Computed values

When Cu substituting for Ni (16-fold site) in TaNi5 (space group F-43m) (1 in 20) is calculated with WC, the density of states within about 0.4 eV of the Fermi level is 0.795 states/eV per atom.
We ran DFT-HSE06 on Ti₅TaN₆ (space group C2/m) and found that its density of states within about 0.4 eV of the Fermi level is 0.350 states/eV per atom.
We ran AM05 on a neutral native C interstitial (Cᵢ) in Ni₃C (space group P6₃22) (24 atoms/cell) and found that its density of states within about 0.4 eV of the Fermi level is 0.539 states/eV per atom.
We ran DFT-r2SCAN on γ-TiAl (space group P4/mmm) and found that its density of states within about 0.4 eV of the Fermi level is 0.813 states/eV per atom.
We ran DFT-PBEsol on Li substituting for Mg in Mg2Cu3Ge (space group P63/mmc) (1 in 12) and found that its density of states within about 0.4 eV of the Fermi level is 0.215 states/eV per atom.
We ran r2SCAN+SOC on NbW₃S₆Te₂ (space group P3m1) and found that its density of states within about 0.4 eV of the Fermi level is 0.259 states/eV per atom.
When a neutral Se vacancy (V_Se) (3-fold site) in ScZr₄Se₈ (space group R3̄m) (26 atoms/cell) is calculated with DFT-HSE06, the density of states within about 0.4 eV of the Fermi level is 0.407 states/eV per atom.
We ran DFT-PBEsol on MgCu4Sn-type MgPrNi₄ and found that its density of states within about 0.4 eV of the Fermi level is 1.766 states/eV per atom, its spin polarisation near the Fermi level is 68.36 % and its largest spin moment on one atom is 1.659 μB.
We ran r2SCAN+D3(BJ) on Nb₂PdS₆ (space group C2/m) and found that its density of states within about 0.4 eV of the Fermi level is 0.138 states/eV per atom, its shear modulus (Hill average) is 28.09 GPa, its Young's modulus (Hill average) is 70.55 GPa and its Poisson's ratio (Hill average) is 0.256.
When Hf₂ZrTaS₈ (space group P2/m) is calculated with HSE06+D3(BJ), the density of states within about 0.4 eV of the Fermi level is 0.201 states/eV per atom.
We ran HSE12s+SOC on a neutral Bi vacancy in Mg4Bi3 (space group I-43d) (28-atom cell) and found that its density of states within about 0.4 eV of the Fermi level is 0.247 states/eV per atom.
When neutral Ga on the Ag site (Ga_Ag) in Au₅AgGa (space group P4/mmm) (28 atoms/cell) is calculated with HSEsol, the density of states within about 0.4 eV of the Fermi level is 0.259 states/eV per atom.
We ran DFT-HSE06 on WC-type NbN and found that its density of states within about 0.4 eV of the Fermi level is 0.050 states/eV per atom.
We ran HISS on Pt₈PdCu₂ (space group C2/m) and found that its density of states within about 0.4 eV of the Fermi level is 0.651 states/eV per atom.
When a B dopant on a C site (B_C) in Zr₃V₃C (space group Fd3̄m) (substitution level 1/4) is calculated with DFT-r2SCAN, the density of states within about 0.4 eV of the Fermi level is 1.294 states/eV per atom.
We ran BEEF-vdW on a Sc dopant on a La site (Sc_La) in Rb₂LaOsO₆ (space group Fm3̄m) (substitution level 1/4) and found that its density of states within about 0.4 eV of the Fermi level is 0.535 states/eV per atom.
When Ta₃Te₂ (space group I4/mmm) is calculated with rev-vdW-DF2, the density of states within about 0.4 eV of the Fermi level is 0.556 states/eV per atom.
We ran DFT-HSE06 on a Ga dopant on an Al site (Ga_Al) (next to 6 Ni) in Pt₂Ni₂Cu₂Al₉ (space group P3̄m1) (substitution level 1/27) and found that its density of states within about 0.4 eV of the Fermi level is 0.172 states/eV per atom.
When a Cr dopant on a Ru site (Cr_Ru) in tetragonal SrRuO₃ (space group I4/mcm) (substitution level 1/8) is calculated with DFT (LDA), the density of states within about 0.4 eV of the Fermi level is 0.669 states/eV per atom, the spin polarisation near the Fermi level is 4.15 %, the net spin moment of the cell is 11.62 μB and the largest spin moment on one atom is 2.114 μB.
We ran BLYP on a Zr dopant on an Au site (Zr_Au) in β-Ti₃Au (space group Pm3̄n) (doped with 25% zirconium) and found that its density of states within about 0.4 eV of the Fermi level is 1.358 states/eV per atom.
We ran DFT-PBEsol on a neutral P vacancy (V_P) in La₃PSe₂ (space group Immm) (30 atoms/cell) and found that its density of states within about 0.4 eV of the Fermi level is 0.552 states/eV per atom.
When Ba₈Ir₄Al₃Ga (space group R3m) is calculated with DFT-PBEsol, the density of states within about 0.4 eV of the Fermi level is 0.926 states/eV per atom, the shear modulus (Hill average) is 3.64 GPa, the Young's modulus (Hill average) is 10.23 GPa, the elastic constant C11 is 41.09 GPa, the elastic constant C12 is 34.45 GPa and the elastic constant C13 is 6.49 GPa.
When Co₄Se₇S (space group R3) is calculated with DFT-r2SCAN, the density of states within about 0.4 eV of the Fermi level is 0.737 states/eV per atom.
When a B dopant on a C site (B_C) (site 1 of 2) in Hf₄C₃Sb (space group P6₃/mmc) (substitution level 1/18) is calculated with DFT-HSE06 (remark: doubtful), the density of states within about 0.4 eV of the Fermi level is 0.286 states/eV per atom.